{"formula": "InGaZnO4 (amorphous, quench rate = 270 K/ps)", "case": "In atom (bonded to 6 O; to 5 O without the defect; 3.50 Å from the defect) at an O vacancy holding two H (charge +2; as one H on metal and a hydroxyl; the missing O was bonded to 2 Ga and 1 Zn; nearest metals Ga at 1.8 Å, Zn at 1.9 Å, Ga at 2.4 Å, In at 2.8 Å and Zn at 3.6 Å)", "xc": "LAK on r2SCAN geometries", "remark": "such values missed their lab check, which had only other elements; a learned potential made the glass; includes a lasting rearrangement of the glass", "indium-115 quadrupolar coupling C_Q [MHz]": -278}